{"formula": "CuSnSbTe3", "sg": "R3m", "case": "no spin", "xc": "r2SCAN+rVV10", "calculated min. direct gap [eV]": 0.27}
{"formula": "Cd2SiS4", "sg": "I-4", "xc": "r2SCAN+rVV10", "ρ [g cm⁻³]": 3.99, "signed distance to the hull of all other phases (positive above) [meV atom⁻¹]": 19, "energy of cohesion [eV/atom]": 3.60}
{"formula": "CdGeAsP", "sg": "I2_12_12_1", "case": "(0 0 1)-oriented surface", "xc": "DFT-r2SCAN", "remark": "may be polar", "surface energy [J m⁻²]": 0.8}
{"formula": "Bi4In2S9", "sg": "P-3c1", "xc": "HSE06+D3", "V/N [Å^3/atom]": 25}
{"formula": "beta-cadmium diphosphide", "xc": "strained cells' stresses (r2SCAN+rVV10)", "P-wave modulus M as provided to AMSET [GPa]": 104}
{"formula": "H-LaBO3", "sg": "P21/m", "xc": "the Bethe-Salpeter equation for an X-ray absorption spectrum (on r2SCAN's bands)", "Bethe–Salpeter O 1s photoabsorption cross section at the lowest-energy peak [Mb]": 1.71}
{"formula": "LiZr3Te6", "sg": "P-31m", "xc": "rev-vdW-DF2", "formation energy from the elements [eV/atom]": -0.9}
{"formula": "La3Os", "sg": "Pnma", "xc": "DFT-r2SCAN", "formation energy from the elements [eV/atom]": -0.2}